{"compound": "pyrite-type GeN2", "method": "PBEsol+D3(BJ)", "remark": "doubtful", "harmonic mean of the directional hole effective masses [m_e]": 0.468}
{"compound": "rhombohedral PbHfZn2O6", "space_group": "R3", "method": "PBEsol", "harmonic mean of the directional hole effective masses [m_e]": 1.715}
{"compound": "rhombohedral In2CaGeCl6", "space_group": "R3", "method": "PBEsol", "harmonic mean of the directional hole effective masses [m_e]": 2.329}
{"compound": "rhombohedral SnZnSe3", "space_group": "R-3", "method": "r2SCAN", "harmonic mean of the directional hole effective masses [m_e]": 0.415}